Calculations on a substitutional Se impurity at the O site in bixbyite In$_2$O$_3$ [Ia-3] (charge +1, spin 1/2, about C1 symmetry, nucleus: In with 6 O at 2.12 to 2.25 Å, 3.51 Å from the atom with the most spin) with r2SCAN on HSE06 geometries (remark: this charge is never the stable one; the isotropic part lacks core polarization) yield a Fermi contact hyperfine parameter a of ¹¹⁵In of -53.5 MHz and a ¹¹⁵In dipolar hyperfine coupling T (A∥ = A$_{iso}$ + 2T) of -1.33 MHz.